{"compound": "hexagonal Ca3La3(BO3)5", "space_group": "P6_3mc", "method": "r2SCAN", "bulk modulus [GPa]": 121}
{"compound": "tetragonal ordered Mg0.5Zn0.5O", "space_group": "I-42d", "system": "(110)-oriented surface", "method": "r2SCAN", "ionization potential [eV]": 5.8}
{"compound": "Ti3GeC2 MAX phase", "method": "r2SCAN, for the best-conducting or the mean polarisation", "remark": "above a zero of ε1 at 0.81 eV that is too damped to count", "energy of the lowest plasmon for the best-conducting or the mean polarisation [eV]": 18.09}
{"compound": "orthorhombic VFe2B4", "space_group": "Immm", "method": "r2SCAN", "density [g/cm³]": 6.13, "energy above competing phases [meV/atom]": 3, "cohesive energy [eV/atom]": 6.02, "states at Fermi level [per eV per atom]": 0.38}